Calculated properties

With hybrid DFT (HSE06), we obtain for the orthorhombic CdCl2(001) surface (Pnnm, #58) (thickness t = 3.9 Å) a CBM depth below vacuum of 4.14 eV.

Calculations on the monoclinic ThBaTe4(110) surface (C2/m, #12) (thickness t = 5.7 Å) with DFT (PBEsol) yield a CBM depth below vacuum of 4.10 eV.

Calculations on the rhombohedral InSc3N4(11-20) surface (R-3m, #166) (thickness t = 8.1 Å) with optB88-vdW yield a CBM depth below vacuum of 3.51 eV.

Calculations on the (110) surface of AgTaS3 (Cmcm) (13.2 Å film) with DFT (r2SCAN) yield a CBM depth below vacuum of 5.57 eV.

Calculations on a sheet of Sn2Ge2Se3S5 with DFT (PBE) (remark: doubtful) yield a CBM depth below vacuum of 5.59 eV.

With DFT-LDA, we obtain for the trigonal SnPb2SSe2(11-20) surface (P3m1, #156) (thickness t = 4.3 Å) a CBM depth below vacuum of 3.78 eV.

Calculations on a sheet of GaIn2Al3Se6 with DFT (PBEsol) (remark: doubtful) yield a CBM depth below vacuum of 3.79 eV.

With DFT-LDA, we obtain for a (10-10) film of ZnS (around 10 angstroms thick, outermost sulfur swapped out for tellurium) a CBM depth below vacuum of 3.99 eV.